Simulation summary

Compound; Symmetry; System; Method; Remark; Result
orthorhombic Ba₂F₅; Ibam, no. 72; -; DFT-r2SCAN; -; mean atomic volume 16.8 A^3/atom
BaLaPd2; P4/mmm; -; PET-MAD-S 1.6 (machine-learned potential); -; K0 48 GPa
Sn4SiS4Se6; P3m1; -; rVV10; -; formation enthalpy -0.33 eV/atom
NaLuRuH6; F-43m; +6.75% shear strain between [110] and [001]; DFT-r2SCAN; without LO-TO splitting; highest phonon wavenumber at q = 0 (without LO–TO splitting) 1919 cm-1
tetragonal NaBHfO₄; I4̄, no. 82; -; TPSS; -; computed band gap 4.57 eV
triclinic LiS₈; P1̄, no. 2; at p = 1.5 GPa; SCAN+rVV10; -; mean atomic volume 19.7 A^3/atom
cubic Hf₃SnO₈; P4̄3m, no. 215; -; r²SCAN+SOC; -; computed smallest valence-to-conduction band gap at the same k-point 4.757 eV
monoclinic HfTe₂S; P2₁/m, no. 11; -; mBEEF; -; DOS within ~0.2 eV of EF 0.218 states/eV per atom
triclinic Zn₂Hf₂SO₅; P1, no. 1; -; MACE-MPA-0 (machine-learned potential); -; K0 150 GPa
BaMg2P2O8; R-3; -; optB86b-vdW; -; computed smallest valence-to-conduction band gap at the same k-point 5.668 eV
rhombohedral ordered Sc₀.₅In₀.₂₅Ga₀.₂₅N; R3m, no. 160; -; vdW-DF3-opt2; -; mean atomic volume 11.2 A^3/atom
monoclinic Ba₂CaMgN₈; C2, no. 5; -; DFT-HSE06; -; formation enthalpy -0.16 eV/atom
RbK3Na2As2; P3m1; -3% uniaxial strain along [11-20]; N12-SX; -; computed band gap 0.64 eV
Sc2S; P-3m1; on the lattice of Sc2Se; DFT-HSE06; -; "DOS within ~0.2 eV of EF 0.849 states/eV per atom; average Fermi velocity 3.207 10⁵ m/s"
hexagonal Mn₃N; P6₃22, no. 182; -; DFT-HSE06; not the ground state; magnetic moment 3.01 μB per atom
triclinic ordered Sr₃Al₂As₂.₅P₁.₅; P1, no. 1; -; DFT-r2SCAN; -; "hole eff. mass (directional harmonic avg.) 0.361 mₑ; maximum phonon frequency at Γ (simulation cell) 393.2 cm-1; formation energy referenced to the C2/c phases of Sr₃Al₂P₄ and Sr₃Al₂As₄ -1.299 meV per atom"
orthorhombic As₂ZrO₅; Cmc2₁, no. 36; -; DFT-r2SCAN; -; hole eff. mass (directional harmonic avg.) 1.778 mₑ
Sn3Ge2Si; Imm2; -; DFT-r2SCAN; -; formation enthalpy 0.05 eV/atom
monoclinic ordered Cd₀.₅Hg₀.₅Se₀.₅S₀.₅; Cc, no. 9; -; WC; doubtful: it includes the strain energy of another functional's geometry; formation enthalpy -0.40 eV/atom
hexagonal InSn; P6₃/mmc, no. 194; -; optB86b-vdW; doubtful; average Fermi velocity 10.05 10⁵ m/s
orthorhombic Hf₂ZrTi₃Nb₃Ga₃; Cmm2, no. 35; -; PBEsol+DMFT; -; "maximum long-time d-shell magnetic moment in the paramagnetic phase 0.164 μB; maximum instantaneous local moment of a d shell 1.750 μB; QP mass enhancement 1.111"
trigonal NbMo₂Se₂Te₄; P3m1, no. 156; at p = 4.5 GPa; OFR2; -; DOS within ~0.2 eV of EF 0.420 states/eV per atom
HfTi2AlB; P4/mmm; -; DFT-r2SCAN; -; DOS within ~0.2 eV of EF 0.538 states/eV per atom
tetragonal ordered Cs₀.₂₅K₀.₂₅Rb₀.₅NaTe; I4mm, no. 107; -; DFT-PBEsol; -; εs 9.0